Calculated properties

Task: estimate the r2SCAN+rVV10 result for the reaction Cu* + Cl* + Hdmae(g) → Cu vacancy + Cu(dmae)(g) + HCl(g) (dmae = 2-dimethylaminoethoxide) at a top Cu atom (originally bonded to 3 Cl) on CuCl(110) surface (1.60 nm² cell) (remark: this method missed its lab check on which materials etch; the whole slab distorted, so it may not be the real surface).
Answer: overall energy of reaction per atom etched 3.79 eV

Q: What does HSE give for Au on Si's site next to interstitial Fe in diamond cubic Si (Fd-3m) (charge 0, spin 3/2, about Cs symmetry, nucleus: Au with 4 Si at 2.33 to 2.47 Å and 1 Fe at 2.56 Å, part of the defect, 2.56 Å from the atom with the most spin) (remark: transition-metal guests' couplings missed their lab check)?
A: The smallest-magnitude principal value of the ¹⁹⁷Au hyperfine tensor is 2.31 MHz, the intermediate-magnitude principal value of the ¹⁹⁷Au hyperfine tensor is 4.85 MHz, the ¹⁹⁷Au principal hyperfine coupling constant of largest magnitude is 9.72 MHz and the ¹⁹⁷Au isotropic hyperfine coupling from core spin polarization is 1.45 MHz.

Task: estimate the r²SCAN result for a Rh(Ni) center in cubic nickel disilicide (NiSi2) (Fm-3m) (remark: not checked against measurements).
Answer: solution energy of Rh relative to bulk Rh and bulk Ni -0.73 eV

Q: What does ωB97X-D3(BJ) give for the gas-phase abstraction Si(CH3)3(N(CH3)2) + Br → Si(CH3)3(N(CH2)(CH3)) + HBr?
A: The new Br–H bond length in the second product is 1.42 Å, the Mayer bond order of the second product's new bromine–hydrogen bond is 0.99 and the Hirshfeld charge on Br in the second product is -0.10 e.

Q: What does r2SCAN on HSE06 geometries give for the (F(O)–F(O)) defect complex in sapphire (alumina) (charge -1, spin 1/2, about C1 symmetry, nucleus: O with 4 Al at 1.84 to 2.07 Å, 2.98 Å from the atom with the most spin) (remark: this charge is never the stable one; in a test radical the isotropic part was over 25% off the all-electron value)?
A: The isotropic ¹⁷O hyperfine constant A_iso is -74.5 MHz and the A_dip(¹⁷O) (A∥ = A_iso + 2A_dip) is -8.94 MHz.

Q: What does HSE06 on r2SCAN geometries give for an O atom (bonded to 2 In and 1 Ga; 2.78 Å from the defect) at an O vacancy with one H 2.0 Å away (charge -1; as H on metal; the missing O was bonded to 3 In; the metals nearest to the vacant site are In at 1.7 Å, In at 1.7 Å, In at 2.2 Å, Ga at 3.6 Å and Ga at 3.6 Å) in amorphous indium gallium zinc oxide with an atomic ratio of In:Ga:Zn = 3:1:2 (remark: such values missed their lab check; a learned potential made the glass; metals trap two of the electrons, and in HSE06 such forms are almost never as stable as charge +1)?
A: The ¹⁷O quadrupolar coupling constant C_Q is 4.86 MHz.

Q: What does r²SCAN give for the (Fe(Ga)–S(N)) defect complex in alpha-gallium nitride (in its lowest form at each charge) (remark: not checked against measurements)?
A: The E(+/0) - E_VBM is 1.59 eV, the rate of change with pressure of ET − EV for the (+1/0) level is 0 meV/GPa and the shift per unit pressure of the (+1/0) trap depth measured from the conduction band edge, EC − ET is 35 meV/GPa.

Q: What does PBEsol ΔSCF on r2SCAN+rVV10 geometries give for an N atom (bonded to 2 C and Zr, and to Ge of the surface; one of 2 alike) of intact adsorbed ZrCp(NMe2)3 on adsorbate-free Ge(100) with buckled Ge-Ge dimers in a p(2×2) arrangement (coverage 0.78 per nm²) (remark: its lab check passed, but had no case like this)?
A: The N 1s core ionization energy (relative to the vacuum level of the surface with no adsorbate, calibrated using one experimental peak) is 404.18 eV.

Task: estimate the DD-RSH-CAM result for Ag on Hf's site in 1T-HfS2 (P-3m1) (remark: less sure for a partly filled d or f shell; a charge may not be stable).
Answer: E(+/0) - E_VBM 0.03 eV and E_CBM - E(+/0) 2.03 eV

Task: estimate the binary-encounter-Bethe (BEB) theory on G0W0 levels//ωB97X-D3(BJ) result for gaseous Bi(SiH3)3 (name: tris(silyl)bismuth) (remark: not checked against measurements).
Answer: total ionisation cross section σ_ion for 10 eV electrons 0.418 Å², total ionisation cross section σ_ion for 12 eV electrons 1.89 Å², total ionisation cross section σ_ion for 15 eV electrons 5.34 Å², total ionisation cross section σ_ion for 20 eV electrons 10.6 Å², total ionisation cross section σ_ion for 30 eV electrons 16.9 Å² and total ionisation cross section σ_ion for 50 eV electrons 20.0 Å²

Task: estimate the r2SCAN+rVV10 result for the reaction Ge-O + CH3OH → Ge-OCH3 + H-O of one molecule with one Ge-O bond in amorphous GeO2 (at one 1.77 Å bond picked for a low product, with the attacked Ge bonded to 4 O, and the leaving O to 2 Ge at an angle of 111° to the bond) (remark: not checked against measurements; a learned potential made the glass; other bonds change too).
Answer: ΔE(free molecule + empty glass → pre-reaction complex) -1.05 eV

Task: estimate the RPBE result for a chlorine adatom on aluminum (110) (remark: not checked against measurements).
Answer: adatom adsorption energy E_ads (gas-phase atom as zero, negative if bound) -3.631 eV